Computed values

According to MS1, Cr3C (Immm) has a density of states within about 0.2 eV of the Fermi energy of 0.873 states/eV per atom and a mean Fermi velocity ⟨vF⟩ of 3.158 10⁵ m/s.
At the DFT-PBEsol level, V3Cr (Immm) shows a density of states within about 0.2 eV of the Fermi energy of 1.226 states/eV per atom and a mean Fermi velocity ⟨vF⟩ of 3.376 10⁵ m/s.
According to SG4, TiW5 (P-3m1) has a density of states within about 0.2 eV of the Fermi energy of 0.494 states/eV per atom.
At the r2SCAN+rVV10 level, Heusler Co2FeSn (Fm-3m) shows a density of states within about 0.2 eV of the Fermi energy of 0.144 states/eV per atom, an electron spin polarization in an energy window around EF of 96.54 % and a largest local spin magnetic moment μ_spin of 3.202 μB.
At the DFT-PBEsol level, Rh2CdHg3 (Cmmm) (uniaxial [010] strain of +1.5%) shows a density of states within about 0.2 eV of the Fermi energy of 0.371 states/eV per atom, an energy relative to the unstrained structure of 1.090 meV per atom and a uniaxial normal stress (compression negative) of 1.384 GPa.
At the SCAN level, L12 Pt3Cd (at the lattice parameters of Pt3Ag) shows a density of states within about 0.2 eV of the Fermi energy of 0.874 states/eV per atom.
According to DFT-PBEsol, Ir2PdGa3 (P4/mmm) (+1.5% [100]/[001] shear strain) has a density of states within about 0.2 eV of the Fermi energy of 0.244 states/eV per atom, an energy relative to the unstrained structure of 0.408 meV per atom and a shear component of the stress tensor of 0.725 GPa.
According to DFT-r2SCAN, D1a WNi4 has a density of states within about 0.2 eV of the Fermi energy of 0.872 states/eV per atom, a direction-averaged Drude plasma frequency of 3.286 eV, an intraband plasma frequency ωp (E ∥ c) of 3.978 eV, a ⟨ρλ⟩ (orientational average) of 12.15 10⁻¹⁶ Ω m², a ρλ figure of merit for basal-plane transport of 15.16 10⁻¹⁶ Ω m² and a bulk resistivity × MFP, c direction of 8.701 10⁻¹⁶ Ω m².
According to r2SCAN+SOC, Zn2GaAl (C2/m) has a density of states within about 0.2 eV of the Fermi energy of 0.286 states/eV per atom and a mean Fermi velocity ⟨vF⟩ of 14.28 10⁵ m/s.
According to r2SCAN+rVV10+SOC, V3Nb5 (P4/mmm) (at the lattice parameters of V3Mo5) has a density of states within about 0.2 eV of the Fermi energy of 1.405 states/eV per atom.
At the DFT-r2SCAN level, Ag5Cu3 (P4/mmm) shows a density of states within about 0.2 eV of the Fermi energy of 0.266 states/eV per atom.
According to DFT-r2SCAN, Ba3CoN2O (P4/mmm) has a density of states within about 0.2 eV of the Fermi energy of 0.144 states/eV per atom, an electron spin polarization in an energy window around EF of 59.53 % and a largest local spin magnetic moment μ_spin of 2.127 μB.
According to optPBE-vdW, NbNi3 (Pm-3m) has a density of states within about 0.2 eV of the Fermi energy of 1.943 states/eV per atom, a mean Fermi velocity ⟨vF⟩ of 1.478 10⁵ m/s, an electron spin polarization in an energy window around EF of 27.39 % and a largest local spin magnetic moment μ_spin of 0.241 μB.
According to DFT-HSE06, IrGe (P213) has a density of states within about 0.2 eV of the Fermi energy of 0.113 states/eV per atom.
At the DFT-r2SCAN level, AlNb4 (I4/m) shows a density of states within about 0.2 eV of the Fermi energy of 1.112 states/eV per atom.
According to HISS, Ru2Ni (P-3m1) (+2.4% isotropic strain within the (0001) plane) has a density of states within about 0.2 eV of the Fermi energy of 0.916 states/eV per atom and a mean Fermi velocity ⟨vF⟩ of 5.155 10⁵ m/s.
At the DFT-r2SCAN level, Nb2MoIr (Fm-3m) shows a density of states within about 0.2 eV of the Fermi energy of 0.786 states/eV per atom, a mean Fermi velocity ⟨vF⟩ of 4.169 10⁵ m/s, a direction-averaged Drude plasma frequency of 5.249 eV and a ⟨ρλ⟩ (orientational average) of 8.765 10⁻¹⁶ Ω m².
At the DFT-r2SCAN level, Ti3TaAl4 (C2/m) shows a density of states within about 0.2 eV of the Fermi energy of 0.646 states/eV per atom.
According to DFT-r2SCAN, BaCu4Sb2 (Cmmm) has a density of states within about 0.2 eV of the Fermi energy of 0.374 states/eV per atom.
According to HISS+SOC, Hf3Ru2Ir (P4/mmm) has a density of states within about 0.2 eV of the Fermi energy of 0.256 states/eV per atom.
At the r2SCAN+rVV10 level, Ag2La3In (P4/mmm) (remark: doubtful: the average over energy may be far from the value at the Fermi level itself, and can even change the other way) shows a density of states within about 0.2 eV of the Fermi energy of 0.982 states/eV per atom.
At the LAK level, NiSiGe (F-43m) (at the lattice parameters of NiAlGe) shows a density of states within about 0.2 eV of the Fermi energy of 0.315 states/eV per atom, a mean Fermi velocity ⟨vF⟩ of 7.673 10⁵ m/s and a largest local spin magnetic moment μ_spin of 0.000 μB.
At the HSE12s level, NbNiSn (F-43m) (P = 4.5 GPa) shows a density of states within about 0.2 eV of the Fermi energy of 0.700 states/eV per atom and a mean Fermi velocity ⟨vF⟩ of 3.696 10⁵ m/s.
At the DFT-PBEsol level, PbHg4Te3Se2 (C2/m) shows a density of states within about 0.2 eV of the Fermi energy of 0.416 states/eV per atom.
At the vdW-DF2 level, PdSn2 (Fm-3m) shows a density of states within about 0.2 eV of the Fermi energy of 0.503 states/eV per atom, a mean Fermi velocity ⟨vF⟩ of 9.151 10⁵ m/s, a G_VRH of 11.20 GPa, a VRH-averaged elastic modulus E of 31.39 GPa, a C11 of 74.38 GPa and a C12 of 42.23 GPa.
At the WC level, MoRh (P21/m) shows a density of states within about 0.2 eV of the Fermi energy of 0.782 states/eV per atom and a mean Fermi velocity ⟨vF⟩ of 5.020 10⁵ m/s.
At the MN15-L level, LiO8 (Cm) (+4.5% [010]/[100] shear strain) (remark: doubtful: the cells may differ in a second way, such as a distortion that only some of them made, so their differences needn't come from the stated change) shows a density of states within about 0.2 eV of the Fermi energy of 0.268 states/eV per atom.
According to rev-vdW-DF2, HfPt2Ag (P4/mmm) has a density of states within about 0.2 eV of the Fermi energy of 0.269 states/eV per atom and a mean Fermi velocity ⟨vF⟩ of 7.460 10⁵ m/s.
According to DFT-PBEsol, Ta2Ti3Mn (R-3m) has a density of states within about 0.2 eV of the Fermi energy of 0.843 states/eV per atom.
According to DFT (LDA), NiSn2 (Fm-3m) has a density of states within about 0.2 eV of the Fermi energy of 0.412 states/eV per atom, a mean Fermi velocity ⟨vF⟩ of 8.475 10⁵ m/s, a G_VRH of 38.87 GPa, a VRH-averaged elastic modulus E of 104.2 GPa, a C11 of 178.4 GPa and a C12 of 73.97 GPa.
According to DFT (LDA), LaWN2 (P4/mmm) has a density of states within about 0.2 eV of the Fermi energy of 0.342 states/eV per atom and a mean Fermi velocity ⟨vF⟩ of 6.550 10⁵ m/s.
At the rVV10+SOC level, Cu2CrBr6 (R-3) (at the lattice parameters of Cu2MoBr6) shows a density of states within about 0.2 eV of the Fermi energy of 1.089 states/eV per atom, a largest local spin magnetic moment μ_spin of 2.819 μB and a maximum absolute local orbital moment of 0.012 μB.